| Compound | Space group | System | Theory | E_vac − EF [eV] |
|---|---|---|---|---|
| CaLaMnC2 | Pnma | (011) surface | DFT (r2SCAN) | 2.4 |